First-principles data

With rev-vdW-DF2, we obtain for the band of the Hf-N stretch of N bonded to two C and Hf (mixed with the skeletal bend at N bonded to two C and Hf; symmetric N-C stretch of CH3 bonded to N; one mode per cell) at the reacting site before the step O-Hf(C5H5)(NMe2)(OH)* + H2O → O-Hf(C5H5)(OH)2* + HNMe2 (earlier: HfCp(NMe2)3 binds at O-H and loses NMe2 as HNMe2, then H2O replaces the grafted group's NMe2 with OH, releasing HNMe2) on α-cristobalite SiO2(101) with a single-silanol density of 4.9 nm⁻² (1.6 nm² per periodic cell) (remark: such values missed their lab check in r2SCAN+rVV10) a harmonic vibrational frequency of 529 cm-1.

Calculations on the nitrogen–vacancy complex (N_Se–V_Se) in zinc selenide ZnSe (charge +1, Cs symmetry, local vibrational mode: the highest of 4, mainly a stretch of Zn-N) with RPBE at r2SCAN's lattice (remark: the structure may be metastable in r2SCAN) yield a harmonic wavenumber for a supercell of 64 lattice sites with single-k-point sampling of 598 cm-1.

With rev-vdW-DF2, we obtain for the band of the rock of NH2 bonded to Si (mixed with the motion of the slab's own bonds; the higher in wavenumber of 2 such; one mode per cell) at the reacting site before the step N-H* + HfCl4 → N-HfCl3* + HCl on Si3N4 (amorphous, surface NH2: 4.3 nm⁻², surface NH: 4.3 nm⁻²) (1.2 nm² per periodic cell) (remark: such values missed their lab check in r2SCAN+rVV10; one small patch, and a learned potential made the glass) a harmonic vibrational frequency of 928 cm-1.

With r2SCAN+rVV10, we obtain for the band of the Al-Cl stretch of Cl bonded to Al (one mode per cell) at the reacting site before the step MoCl4* → MoCl3* + Cl* (earlier: MoCl5 dissociates at its bond to Cl) on clean Al(111) (1.1 nm² per periodic cell) (remark: such values missed their lab check in r2SCAN+rVV10) a harmonic vibrational frequency of 436 cm-1.

With r2SCAN+rVV10, we obtain for the band of the Si-H stretch of SiH bonded to three Si (one mode per cell) at the reacting site after the step BH3(g) → BH2* + H* (at neighbouring atoms of two dimers in one row (bare Si and bare Si)) on (2×1) Si(001) with H termination everywhere else (2.4 nm² per periodic cell) (remark: the product may have lower forms) a harmonic vibrational frequency of 2187 cm-1, a Morse-corrected vibrational frequency of 2107 cm-1 and a harmonic wavenumber ν̃ of the deuterated analogue (D instead of H) of 1573 cm-1.

Calculations on the nitrogen–strontium complex (N_O–Sr_Hf) in hafnium oxide HfO2 (space group Pca21, No. 29) (charge +1, at a 3-fold site of O, C1 symmetry, local vibrational mode: the only one) with DFT (r2SCAN) (remark: its lab check passed, but had no case like this; the structure may be metastable in r2SCAN) yield a harmonic frequency of 937 cm-1 and a harmonic wavenumber after ¹⁴N → ¹⁵N isotopic substitution at the defect N atom of 916 cm-1.

With rev-vdW-DF2, we obtain for the band of the antisymmetric Ru-C stretch of CH bonded to two C and Ru (2 modes per cell) at the reacting site after the step O-H* + RuCp2 → O-Ru(C5H5)* + CpH on hydroxylated α-Al2O3(0001) surface with 15.3 bridging OH groups per nm² (1.4 nm² per periodic cell) (remark: such values missed their lab check in r2SCAN+rVV10; the product may have lower forms; less sure, as it couples to atoms that were held) an ω_harm (intensity-weighted mean) of 440 cm-1.

With r2SCAN+rVV10, we obtain for the band of the C-H stretch of CH2 bonded to three Ru (the lower in wavenumber of 2 such; one mode per cell) at the reacting site after the step Me* → CH2* + H* (earlier: Me is adsorbed alone) on bare Ru(0001) (1.0 nm² cell) (remark: such values missed their lab check in r2SCAN+rVV10; the product may have lower forms) a harmonic vibrational frequency of 1961 cm-1, a Morse-corrected vibrational frequency of 1825 cm-1 and a harmonic wavenumber ν̃ of the deuterated analogue (D instead of H) of 1429 cm-1.

With DFT-PBEsol, we obtain for the band of the umbrella of CH3 bonded to Si (3 modes per cell) at the reacting site after the step SiMe3(NMe2) → SiMe3* + NMe2* on InP(110), clean surface (1.5 nm² per periodic cell) (remark: the product may have lower forms) an ω_harm (intensity-weighted mean) of 1178 cm-1.

With DFT (r2SCAN), we obtain for the nitrogen–vacancy complex (N_O–V_O) in cuprite Cu2O (charge 0, Cs but nearly C2v symmetry, local vibrational mode: the 2nd highest of 3) (remark: its lab check passed, but had no case like this; a nearby empty level may soften the modes too much) a harmonic frequency of 696 cm-1 and a harmonic wavenumber after ¹⁴N → ¹⁵N isotopic substitution at the defect N atom of 678 cm-1.

Calculations on Ga on Hf's site next to Si on Hf's site in HfZrO4 (space group Pc) (polar orthorhombic phase, Hf and Zr in alternate (001) planes, charge -1, C1 symmetry, local vibrational mode: the highest of 3, mainly a stretch of O-Si) with PBEsol at r2SCAN's lattice (remark: its lab check passed, but had no case like this) yield a harmonic frequency of 876 cm-1.

With RPBE at r2SCAN's lattice, we obtain for the carbon–oxygen complex (C_i–O_i) in 4H-CSi (space group P63mc, No. 186) (4H polytype, charge -2, C1 symmetry, local vibrational mode: the highest of 4 found about its light atoms) a harmonic frequency of 1316 cm-1.